Calculated properties

Formula, Space group, System, Method, Remark, Result
wurtzite gallium nitride, #186, "pair made of substitutional As on the N site and substitutional As on the N site (AsN–AsN), total magnetic moment 0 μB for q = +2 and 1 μB for q = +1", DD-r2SCAN + one-dimensional multiphonon theory with HSE06 coupling, "depends on where the coupling is taken; such values missed their lab check badly, and real capture can be far faster", σp(T = 300 K) for direct multiphonon capture of a hole at a defect of charge +1 3.4e-17 cm²
α-cristobalite SiO2(101) with 4.9 single silanols per nm², -, "reaction O-H* + SiH2Me2 → O-SiHMe2* + H2 (first ligand exchange), 1.63 nm² cell", r2SCAN+rVV10, -, "highest occupied level of the slab relative to the vacuum level after the reaction and removal of any gaseous product -7.64 eV; E_LUMO of the reacted slab vs. vacuum (any gas-phase product removed) -1.41 eV; reaction-induced change in the cell's outward surface dipole, with any gaseous byproduct removed, relative to the surface before the step 0.15 e Å"
Sn-substituted Hf₀.₅Zr₀.₅O₂ with the tetragonal P42/nmc structure and an Sn cation fraction of 6.25%, -, "Hf₁₅Zr₁₅Sn₂O₆₄ SQS supercell, one configuration, matched to the polar phase's (111) plane at +2% biaxial strain, own lowest-energy orientation", HSE06 on r2SCAN+rVV10 geometries, "not checked against measurements; the tetragonal cell is distorted, and is tetragonal only on average", theoretical band gap (counting any defect levels) 5.65 eV
dissociation of MoF₅* into MoF₄* and F* on the Si-terminated (112) surface of tetragonal MoSi₂ precovered with 16.9 Si/nm², -, slab area 1.24 × 10⁻¹⁴ cm² per cell, rev-vdW-DF2, "this method missed its lab check on clean surfaces' barriers; the surface itself rearranges; the layer rearranges into a lower form than its reference; an adsorbed state may be short-lived; a ligand has nearly left the adsorbed molecule; the layer has a lower arrangement that the search missed; counts from the reactant's rearranged layer; no saddle, as the path falls straight to the products", "top of the proposed energy profile, referenced to the adsorbed reactant 0.01 eV"
the reaction HCOOH* → HCOO* + H* on Ru(10-15) precovered with 0.6 cymene per nm², -, "1.69 nm² cell, cymene: p-cymene", rev-vdW-DF2, the search may have missed a lower arrangement of the layer, "length of the breaking O-H bond in the transition state 1.31 Å; imaginary frequency of the transition state (magnitude, rigid slab) 1332 cm^-1; Q_ads^TS (Bader, net) -0.62 e; ΔE_ZPE‡ for the forward reaction -0.19 eV"
"aminated monoclinic HfO2(001), with 3.8 bridging NH2 and 3.8 bridging OH per nm²", -, "reaction N-H* + ZnEt2 → N-ZnEt* + C2H6 (first ligand exchange), simulation box cross-sectional area: 1.06 nm2", transition-state theory on r2SCAN+rVV10, this method missed its lab check on barriers, log10(kf/s⁻¹) at 400 °C starting from the adsorbed pre-reaction complex 3.7
beta-gallium oxide, -, "H interstitial defect (Hᵢ), q = +1", PBEsol (partly with r2SCAN force constants) + T-matrix, "not checked against measurements; the defect's scattering is probably a little low; a charged defect's resonance can depend on the cell's size; rough, as an atom is too loosely held to be harmonic", "lowest-lying phonon scattering resonance frequency, phase-shift derived, sharp or broad 2.1 THz"
conversion of NH₂* and O* to NH* and OH* on the Si-terminated (210) facet of HfSi (unit cell with b < c < a), -, -, harmonic transition-state theory on optB88-vdW//rev-vdW-DF2, the same calculation in rev-vdW-DF2 missed its lab check on barriers, "base-10 logarithm of the per-site forward rate constant in s⁻¹ at 200 °C and unit coverages -0.4; base-10 logarithm of the per-site forward rate constant in s⁻¹ at 300 °C and unit coverages 1.9; base-10 logarithm of the per-site forward rate constant in s⁻¹ at 400 °C and unit coverages 3.5; common logarithm of the rate constant of the back reaction in s⁻¹ per site, at 300 °C and unit coverages 2.3"